Simulation summary

r²SCAN+rVV10//rev-vdW-DF2 gives Al(CH3)3 adsorbed on Rh(111) precovered with 7.0 CH3 per nm² (1.01 nm² cell) (remark: the slab's lower magnetic state isn't used; a rough estimate, and no saddle; the path's top lies elsewhere) an energy to press the molecule through the layer, relative to the gas of 0.40 eV. optB88-vdW//rev-vdW-DF2 gives Si2H6/NbSi2(10-12) (Si termination, N(CH3)2 precoverage 3.9 nm⁻²) (slab area 1.53 × 10⁻¹⁴ cm² per cell) (remark: a rough estimate, and no saddle) an energy to press the molecule through the layer, relative to the gas of 0.04 eV.